First-principles data

Calculations on SnIBr2 in C2/m (biaxial ε_∥ = -1%, (001) plane) with MACE-MPA-0+D3(BJ) (machine-learned potential) yield a volume per atom of 42.1 Å3/atom.

With OFR2, we obtain for AuSnAs in C2 a volume per atom of 24.5 Å3/atom.

Calculations on TiRhCuSn in F-43m with RPA@r2SCAN yield a formation enthalpy of -0.52 eV/atom.

With SCAN, we obtain for Ti2Fe in I4/mmm (biaxial ε_∥ = +1.5%, (110) plane) a density of states within about 0.2 eV of the Fermi energy of 1.105 states/eV per atom and an average Fermi velocity of 2.546 10⁵ m/s.

With MACE-MPA-0 (machine-learned potential), we obtain for MoZn7 in Fm-3m a formation enthalpy of -0.01 eV/atom.

With PET-OMat-S (machine-learned potential), we obtain for PtTl2F6 in P-3m1 (+3% [1-100] uniaxial strain) a volume per atom of 17.9 Å3/atom.

Calculations on Fe3As2O8 in P-1 with HSE06 yield a largest local magnetic moment (spin contribution) of 3.545 μB.

With OFR2, we obtain for Fe6TlSn in P4/mmm a net magnetic moment μ of 1.73 Bohr magnetons per atom.

Calculations on FeTiAs in P-62m with LDA yield a calculated electronic band gap of 0.00 eV.

With r2SCAN+D4, we obtain for C3Cl3N3 in C2/c (at 4 GPa) an electron band mass of 2.23 m_0.

Calculations on CrSI in Pmmn with PBEsol+DMFT yield a highest long-lived on-site d-electron moment in the paramagnetic (PM) phase of 3.159 μB and a max. d-shell μ_inst of 3.364 μB.

Calculations on V4Cr in R-3m (-3% [0001] uniaxial strain, lateral dimensions fixed) with MACE-MPA-0 (machine-learned potential) yield a strain energy per atom of 10.79 meV per atom and a uniaxial stress (tension positive) of -9.189 GPa.

With HLE17, we obtain for CaNiSn in P4/nmm (+2% uniaxial strain along [001]) a density of states within about 0.2 eV of the Fermi energy of 0.732 states/eV per atom.

Calculations on Ag2InGaO4 in P312 with M06-HF yield an onset of the high-absorption region (α ≥ 10/μm) of 11.64 eV, an optical reflectance for 589 nm light of 6.653 %, a 589 nm refractive index of 1.695, an imaginary part of the refractive index at 589 nm of 0.000, a 193 nm refractive index of 1.790 and an imaginary part of the refractive index at 193 nm of 0.000.

Calculations on Sc2CrPt9 in P4/mmm with PET-OMat-S (machine-learned potential) yield a lowest zone-center optical phonon frequency (negative if imaginary) of 61.87 cm-1.

With DSH, we obtain for C6Cl4S6Ru2 in C2/m (at 2 GPa) a calculated electronic band gap of 3.83 eV.

Calculations on TiNi2Au in P4/mmm with SevenNet-0 (machine-learned potential) yield a second-order elastic constant C44 of 44.91 GPa, a ν_H of 0.368, a longitudinal wave velocity of the polycrystalline aggregate of 4.355 km/s, a polycrystalline transverse sound velocity of 1.990 km/s and a Debye characteristic temperature from elastic data of 280.1 K.

Calculations on Ba3Ni2O6 in I4/mmm (biaxial ε_∥ = -2.4%, (100) plane) with r²SCAN yield a lattice parameter c of 21.06 Å, a density of 6.474 g/cm^3, an average nearest-neighbor distance of 2.130 Å, a shortest Ba nearest-neighbour distance of 2.642 Å, a maximum first-shell bond length around barium of 2.827 Å and a perpendicular strain ε_⊥ along the (100) normal of 2.486 %.

Calculations on PdPtNi4B2 in Amm2 (+1.6% biaxial strain in the (001) plane, other dimensions held) with WC yield a density of states within about 0.2 eV of the Fermi energy of 0.685 states/eV per atom.

With HSE06, we obtain for K3AuSn4 in Pmmn a volume per atom of 37.1 Å3/atom.

With SevenNet-l3i5 (machine-learned potential), we obtain for SbGa2NAs2 in Imm2 a formation enthalpy of 0.02 eV/atom.

Calculations on Ir2Ni2Ge3Si in Pm (biaxial ε_∥ = -1.5%, (010) plane) with PET-MAD-S 1.6 (machine-learned potential) yield a volume per atom of 14.2 Å3/atom.

With r²SCAN, we obtain for Sc4ZrO in C2/c a formation enthalpy of -1.08 eV/atom.

Calculations on Cr3FeS4 in I-42m (in the unit cell of Cu3FeS4) with HSE06 yield a calculated electronic band gap of 0.00 eV.